First-principles data

Formula; System; Functional; Remark; Result
amorphous SiO2 with 4.1 OH per nm²; "band of the bend of OH bonded to Si (mixed with the motion of the slab's own bonds; the 3rd highest in wavenumber of 3 such; one mode per cell) at the reacting site before the step O-H* + SiMe3(OEt) → O-SiMe2(OEt)* + CH4, 1.5 nm² cell"; rev-vdW-DF2; "such values missed their lab check in r2SCAN+rVV10; one small patch, and a learned potential made the glass; less sure, as it couples to atoms that were held"; harmonic wavenumber 818 cm-1
BCl3 adsorbed on Ge(111), with one H on each top Ge atom; coverage 0.80 per nm², intact; HSE06-D3//r2SCAN+rVV10; not checked against measurements; adsorption energy (negative if bound) -0.36 eV